Simulation summary

We ran DFT-r2SCAN on Th2CrSnN2As2 (space group P-4m2) and found that its density is 8.332 g/cm³, its mean distance to the nearest neighbour is 2.566 Å, its lattice constant a is 4.118 Å, its lattice constant c is 9.549 Å and its mean distance from the Cr site to its 8 nearest neighbours is 2.845 Å.

We ran DFT-r2SCAN on Al4 Ir3 Ti1 (space group P2/m) and found that its density is 10.77 g/cm³, its mean distance to the nearest neighbour is 2.594 Å, its lattice constant a is 4.259 Å, its lattice constant b is 2.981 Å, its lattice constant c is 8.897 Å and its β of the conventional cell is 90.01 °.

We ran DFT-r2SCAN on Ge1 Ir1 (space group P63mc) and found that its density is 10.63 g/cm³, its mean distance to the nearest neighbour is 2.375 Å, its lattice constant a is 3.874 Å, its lattice constant c is 6.365 Å and its shortest distance from Ir to another atom is 2.375 Å.

When Nb3 W1 (space group Immm) is calculated with DFT-r2SCAN, the density is 11.03 g/cm³, the mean distance to the nearest neighbour is 2.793 Å, the lattice constant a is 3.252 Å, the lattice constant b is 4.607 Å, the lattice constant c is 9.292 Å and the mean distance from the Nb site to its 8 nearest neighbours is 2.837 Å.

We ran DFT-PBEsol on Cd1 Sr4 Zn1 (space group P4/nmm) and found that its density is 3.979 g/cm³, its mean distance to the nearest neighbour is 3.380 Å, its lattice constant a is 3.935 Å, its lattice constant c is 28.48 Å and its mean distance from the Sr site to its first shell of neighbours is 3.759 Å.

When C9 Cl5 N1 (space group P-1) is calculated with HSE06+D3, the density is 1.799 g/cm³, the mean distance to the nearest neighbour is 1.426 Å, the lattice constant a is 3.985 Å, the lattice constant b is 11.52 Å, the lattice constant c is 12.27 Å and the mean distance from the Cl site to its first shell of neighbours is 1.679 Å.

We ran DFT-PBEsol on Ag2 Br1 I1 (space group P4/mmm) and found that its density is 7.008 g/cm³, its mean distance to the nearest neighbour is 2.901 Å, its lattice constant a is 4.154 Å, its lattice constant c is 5.801 Å and its mean distance from the Ag site to its 6 nearest neighbours is 2.925 Å.

When Au9 Mn1 Ta2 (space group P4/mmm) is calculated with DFT-PBEsol, the density is 17.75 g/cm³, the lattice constant a is 4.152 Å and the mean distance from the Ta site to its 12 nearest neighbours is 2.891 Å.

We ran DFT-r2SCAN on AuCu2GaTe4 (space group Amm2) and found that its density is 6.877 g/cm³ and its mean distance to the nearest neighbour is 2.563 Å.

When CaCuBr6 (space group R-3) is calculated with DFT-PBEsol, the density is 4.541 g/cm³, the mean distance to the nearest neighbour is 2.530 Å, the lattice constant a is 6.161 Å, the lattice constant c is 19.46 Å and the mean distance from the Br site to its first shell of neighbours is 2.475 Å.

When Co1 Ir1 Sc6 (space group I4/mmm) is calculated with DFT-PBEsol, the density is 5.413 g/cm³, the mean distance to the nearest neighbour is 2.830 Å, the lattice constant a is 4.475 Å, the lattice constant c is 15.96 Å and the mean distance from the Sc site to its first shell of neighbours is 3.180 Å.

We ran DFT-PBEsol on Sc2MnCuSi4 (space group Amm2) and found that its density is 4.697 g/cm³, its mean distance to the nearest neighbour is 2.457 Å, its lattice constant a is 6.160 Å, its lattice constant b is 3.900 Å, its lattice constant c is 9.439 Å and its mean distance from the Si site to its 12 nearest neighbours is 2.736 Å.

In the lab, VB2 (P6/mmm) shows a density of 5.1 g/cm³ (AlB2 type, X-ray density) and a = 2.998, c = 3.057 Å (AlB2 type). When hexagonal vanadium diboride is calculated with DFT-r2SCAN, the density is 5.181 g/cm³, the mean distance to the nearest neighbour is 1.912 Å, the lattice constant a is 2.985 Å, the lattice constant c is 3.013 Å and the mean distance from the V site to its 12 nearest neighbours is 2.289 Å.

When I6 K2 Sc1 Tl1 (space group R3) is calculated with DFT-PBEsol, the density is 4.215 g/cm³, the mean distance to the nearest neighbour is 3.039 Å, the lattice constant a is 8.406 Å, the lattice constant c is 42.06 Å and the mean distance from the I site to its first shell of neighbours is 2.877 Å.

When Al1 Mn1 Ru1 Zr1 (space group F-43m) (uniaxial [001] strain of -1.6%) is calculated with DFT-PBEsol, the density is 7.755 g/cm³, the mean distance to the nearest neighbour is 2.672 Å, the shortest distance from Al to its first shell of neighbours is 2.672 Å, the longest distance from Al to its first shell of neighbours is 2.672 Å and the mean transverse strain is 0.554 %.

When NaCuGa2Te4 (space group I-42m) is calculated with DFT-r2SCAN, the density is 5.014 g/cm³, the mean distance to the nearest neighbour is 2.656 Å, the lattice constant a is 6.145 Å, the lattice constant c is 12.92 Å and the mean distance from the Na site to its 4 nearest neighbours is 2.901 Å.